orthorhombic VNbSiGe (Pmm2); DFT-LDA; calculated band gap: 0.00 eV
ScSbTi4O11 (Cm); PBE0; calculated band gap: 3.65 eV